Calculated properties

Formula, Symmetry, Theory, Mean electron effective mass [m_e]
rhombohedral Al2GaInO6, R3m, DFT (PBEsol), 0.29